Simulation summary

oxygen vacancy with incorporated nitrogen near the interface between amorphous SiO2 and the amorphous InGaZnO4 beneath it, in the amorphous InGaZnO4, 3.1 Å away from interface 2; HSE06 (remark: one site in one model; a metastable level; this method missed its lab check); E(+2/+1) − EV, with EV of amorphous InGaZnO4 1.38 eV
O-site N with added H close to the a-Al2O3/a-InGaZnO4 interface, in the amorphous InGaZnO4, 0.2 Å away from interface 1; r2SCAN (remark: one site in one model; the glass itself may hold the carrier; the passivant doesn't stay bonded at the defect; includes a wider rearrangement of the stack; its depth differs with its charge; the same calculation in HSE06 missed its lab check); E(+5/0) − EV, with EV of amorphous InGaZnO4 1.10 eV
Sn_Ga near the a-HfO2/a-InGaZnO4 interface, in the amorphous InGaZnO4, 1.2 Å away from interface 1; TASK (remark: one site in one model; a metastable level in HSE06; the glass itself may hold the carrier; includes a wider rearrangement of the stack; the same calculation in HSE06 missed its lab check); E(0/-1) − EV, with EV of amorphous InGaZnO4 1.70 eV